DFT results

| Compound | Case | Functional | Heat of solution of F on N's site [eV] | Heat of solution of F on N's site at saturation [eV] | Change of volume by one atom of F on N's site [Å³] |
|---|---|---|---|---|---|
| Hf2AlN MAX phase | F as a dilute alloying solute | LDA | -1.89 | 3.06 | 1.6 |